La3SiCl3 (I4132), (110) surface by r2SCAN meta-GGA => H₂ adsorption energy ΔE_ads in the molecular state from r2SCAN -0.21 eV
orthorhombic tantalum aluminum carbide (Ta₃AlC) (No. 63), (130) slab by r2SCAN meta-GGA => H₂ adsorption energy ΔE_ads in the molecular state from r2SCAN -0.68 eV
orthorhombic yttrium ruthenium germanide (Y₂Ru₃Ge₅) (No. 72), (101) slab by r2SCAN meta-GGA => H₂ adsorption energy ΔE_ads in the molecular state from r2SCAN -0.21 eV
(100) cubic TiC surface by r2SCAN meta-GGA => H₂ adsorption energy ΔE_ads in the molecular state from r2SCAN -0.10 eV
(010) orthorhombic Ba-Cu-Sn compound Ba₂CuSn₃ surface (No. 69) by r2SCAN meta-GGA => H₂ adsorption energy ΔE_ads in the molecular state from r2SCAN -0.16 eV
monoclinic cadmium aluminum oxide (CdAl₄O₇) (No. 15), (100) slab by r2SCAN meta-GGA => H₂ adsorption energy ΔE_ads in the molecular state from r2SCAN -0.14 eV
(010) orthorhombic CsGdSiS₄ surface (No. 19) by r2SCAN meta-GGA => H₂ adsorption energy ΔE_ads in the molecular state from r2SCAN -0.07 eV